| formula | space group | system | theory | result |
|---|---|---|---|---|
| ordered Ge$_{0.5}$Si$_{0.5}$S$_2$ | P2$_1$/c, no. 14 | (100) face | r²SCAN | valence band maximum below the vacuum level 6.67 eV |
| CuInTeS | I212121 | - | HSE06+D3 | net magnetization 0.00 Bohr magnetons per atom |
| Zn2TiO4 | P4322 | - | derived from HSE06, and from the study of doping limits (r2SCAN, against HSE06's band edges) | doping-limit window width 1.73 eV |
| ZrTa$_3$C | Pnma, no. 62 | - | r²SCAN | ρ$_{calc}$ 13.26 g/cc; E$_{compound}$ − E$_{competing}$ phases 332 meV atom⁻¹; energy of cohesion 7.54 eV atom⁻¹; DOS at E$_F$ 0.58 per eV per atom |
| Hf$_2$AlN MAX phase | P6$_3$/mmc, no. 194 | (10$\bar{1}$2) face | r²SCAN | surface energy 1.99 J m-2 |
| BaNd$_2$NiO$_5$ | Immm, no. 71 | (011) face | r2SCAN+U | surface energy 1.04 J m-2 |
| CaPt$_4$Ga$_2$ | I4/mmm, no. 139 | - | r²SCAN | shear modulus μ 26 GPa; Young's modulus 73 GPa |
| SrHf(AsO$_4$)$_2$ | C2/m, no. 12 | - | r²SCAN | B$_0$ 58 GPa |